First-principles data

When AlPO4 with the CAN topology at 360 K and 3.7 bar is calculated with PBE-D3(BJ), the energy above the quartz form is 10.4 kJ/mol per T.